Compound; Symmetry; Case; Theory; Remark; Result
IrAl; Pm-3m, cubic; bound O–vacancy pair, with the vacancy on the Al site,, O next to 4 Al and 1 Ir, one Ir atom moved from its own site to a site of Al; PBEsol on rescaled r²SCAN geometries; "not checked against measurements; the real crystal is probably full of vacancies, unlike this ideal one"; "vacancy trapping energy of interstitial oxygen neglecting zero-point energy (positive when trapping is favorable) 0.76 eV; O–vacancy binding energy (relative to interstitial O, positive for attraction, with r2SCAN ZPE correction) 0.79 eV"
TiSi2; Fddd, orthorhombic; bound O–vacancy pair, with the vacancy on the Si site,, O next to 1 Si and 2 Ti; DFT-r2SCAN; not checked against measurements; "vacancy trapping energy of interstitial oxygen neglecting zero-point energy (positive when trapping is favorable) 2.00 eV; binding energy Eb between the vacancy and the O interstitial (zero-point vibrations included, positive if binding is favourable) 2.00 eV"